- CaAsPO6 in P-6c2, (11-22) surface: r2SCAN meta-GGA surface energy γ 0.86 J m⁻²
- (211)-oriented tetragonal Mo5Si3 surface in #140: r2SCAN meta-GGA surface energy γ 2.53 J m⁻²
- tantalum nickel sulfide Ta2NiS6 in #164, (0001) face: r2SCAN+rVV10 surface energy γ 0.19 J m⁻²
- tantalum cobalt antimonide TaCoSb in #216, (331) face, without spin polarization: r2SCAN meta-GGA surface energy γ 1.20 J m⁻²
- (111)-oriented Mg4P6ON12 surface in #217: r2SCAN meta-GGA (remark: may be polar) surface energy γ 2.37 J m⁻²
- (331)-oriented pyrochlore Bi2Ti2O7 surface: r2SCAN meta-GGA surface energy γ 0.70 J m⁻²
- (10-14)-oriented BaLaSbTe surface in #160: r2SCAN meta-GGA surface energy γ 0.40 J m⁻²
- Cd3Zn5Br16 in C2, (100) surface: r2SCAN+rVV10 surface energy γ 0.25 J m⁻²
- (113)-oriented HfTi5GaBiH2 surface in #123: DFT (PBEsol) surface energy γ 1.61 J m⁻²
- cesium tantalum arsenide CsTaAs2 in #122, (301) face: r2SCAN meta-GGA (remark: perhaps lowered by a distortion) surface energy γ 0.53 J m⁻²
- cobalt phosphide Co3P in #63, (130) face: r2SCAN meta-GGA surface energy γ 1.83 J m⁻²
- (10-10)-oriented ordered Ta0.5Nb0.5N surface in #187: r2SCAN meta-GGA surface energy γ 2.74 J m⁻²
- titanium tungsten arsenide TiWAs2 in #187, (10-10) face: DFT (PBEsol) surface energy γ 1.68 J m⁻²
- PaSn4 in I4/m, (121) surface: DFT (PBEsol) surface energy γ 0.85 J m⁻²
- (101)-oriented NdBO3 surface in #62: r2SCAN meta-GGA surface energy γ 0.92 J m⁻²
- strontium lead titanium oxide Sr2PbTiO6 in #14, (211) face: r2SCAN meta-GGA surface energy γ 1.06 J m⁻²